DFT results

Task: estimate the PBE result for ordered Sr₀.₅Ca₀.₅Hf₀.₅Zr₀.₅O₃ (space group F4̄3m).
Answer: calculated Eg^dir 3.546 eV

Task: estimate the PBE result for ordered MgSe₀.₇₅Te₀.₂₅ (space group P3m1) (ε_[11̄00] = -0.8%, uniaxial).
Answer: calculated Eg^dir 1.537 eV

Q: What does GLLB-SC give for a sheet of NbMo2ReS8?
A: The calculated Eg^dir is 1.759 eV.

Q: What does PBEsol give for Ba₃TiO₅ (space group I4/mcm)?
A: The calculated Eg^dir is 2.575 eV.

Task: estimate the HSE06 result for RbNbO₃ (space group P4mm) (with the lattice vectors of KNbO₃).
Answer: calculated Eg^dir 3.615 eV

Experimentally, LaAlO3 (perovskite, R-3c) has a band gap of 5.6 eV.
Q: What does GW (G₀W₀@PBE) give for cubic perovskite LaAlO₃?
A: The calculated Eg^dir is 4.926 eV.

Q: What does WC give for a freestanding sheet of BiSbTe₃ (in-plane εxx = εyy = +1.6%)?
A: The calculated Eg^dir is 0.951 eV.

Task: estimate the PBE result for TiGeSi₂N₄O₂ (space group P1).
Answer: calculated Eg^dir 2.658 eV